Calculated properties

| Formula | Symmetry | Case | Method | Lowest ω$_{opt}$(Γ) (< 0 if imaginary) [cm^-1] |
|---|---|---|---|---|
| Sc4PSe3 | Pm-3m | +2% biaxial strain in the (111) plane | PET-OMAD-S (machine-learned potential) | 80.38 |
| tetragonal ScZrTaO$_{6}$ | P4$_{2}$nm | (001) biaxial strain, ε = -1.2% | PBEsol | 61.06 |